Calculated properties

zinc germanium nitride (P3m1), biaxial ε∥ = +0.75%, (0001) plane / GGA-PBEsol / energy relative to the unstrained cell 1.343 meV/atom / mean in-plane stress, positive in tension 2.579 GPa
As₄Mg₂SiSn (I4̄), biaxial ε∥ = -2%, (110) plane / GGA-PBE (remark: doubtful: it includes the strain energy of another functional's geometry) / energy relative to the unstrained cell 16.29 meV/atom
CuZr₂ (C2/m), biaxial ε∥ = -3.6%, (010) plane / PET-OMAD-S (machine-learned potential) / energy relative to the unstrained cell 20.82 meV/atom / mean in-plane stress, positive in tension -4.625 GPa
BiGaInSb (R3m), (101̄0) in-plane biaxial strain of +3%, no out-of-plane cell relaxation / PET-MAD-S 1.6 (machine-learned potential) / energy relative to the unstrained cell 16.64 meV/atom / mean in-plane stress, positive in tension 2.534 GPa